DFT results

the reaction H2* → 2 H* on Rh(111) precovered with 2.5 Me-amd per nm², 1.57 nm² cell, Me-amd: N,N'-dimethylacetamidinate by r2SCAN+rVV10//rev-vdW-DF2 (remark: the same calculation in rev-vdW-DF2 missed its lab check on clean surfaces' barriers; it may split as it lands; the slab's lower magnetic state isn't used) => forward barrier E_a,fwd, referenced to the adsorbed reactant 0.01 eV
reaction Al(C2H5)(Cp)* → Al(Cp)* + C2H5* on Al/Cu-terminated θ-CuAl2(101) by RPBE//rev-vdW-DF2 => forward barrier E_a,fwd, referenced to the adsorbed reactant 0.48 eV
SiH4* → SiH3* + H* step on Si-terminated CoSi2(111) at an N,N'-diisopropylacetamidinate (iPr-amd) precoverage of 1.3 nm⁻², 1.49 nm² cell, iPr-amd: N,N'-diisopropylacetamidinate by r2SCAN+rVV10//rev-vdW-DF2 (remark: the same calculation in rev-vdW-DF2 missed its lab check on clean surfaces' barriers) => forward barrier E_a,fwd, referenced to the adsorbed reactant 0.40 eV, reverse activation barrier from the separately adsorbed products 1.60 eV, E_a,app (from the gas-phase reactant) 0.16 eV
the reaction TiF4* → TiF3* + F* on Si/Ti-terminated C54-TiSi2(131) (axes a < b < c) by rev-vdW-DF2 (remark: this method missed its lab check; the barrier may be too low, as DFT didn't follow the whole path) => forward barrier E_a,fwd, referenced to the adsorbed reactant 0.30 eV, E_a,app (from the gas-phase reactant) -2.26 eV
MoO2(acac)2* → MoO(acac)2* + O* on the Mo(321) surface carrying 5.4 adsorbed Si per nm², 1.67 nm² cell, acac: acetylacetonate by RPBE//rev-vdW-DF2 => forward barrier E_a,fwd, referenced to the adsorbed reactant 0.13 eV, E_a,app (from the gas-phase reactant) -1.10 eV
the reaction Ta(CH3)3Cl2* → Ta(CH3)2Cl2* + CH3* on Si-terminated TaSi2(10-12) precovered with 6.5 CH3 per nm², 1.53 nm² cell by r2SCAN+rVV10//rev-vdW-DF2 (remark: the same calculation in rev-vdW-DF2 missed its lab check on clean surfaces' barriers; the surface itself rearranges; the layer rearranges into a higher form than its reference, and a lower one may exist) => forward barrier E_a,fwd, referenced to the adsorbed reactant 1.33 eV, E_a,app (from the gas-phase reactant) 0.76 eV
rearrangement cyclo[C(CF3)CHC(CF3)OSiHO]* → SiHOC(CF3)(CHC(CF3)(O))* on Ir (111) by RPBE//rev-vdW-DF2 => forward barrier E_a,fwd, referenced to the adsorbed reactant 0.79 eV
PH2* → PH* + H* on Pt(111) by optB88-vdW//rev-vdW-DF2 (remark: the same calculation in rev-vdW-DF2 missed its lab check) => forward barrier E_a,fwd, referenced to the adsorbed reactant 0.26 eV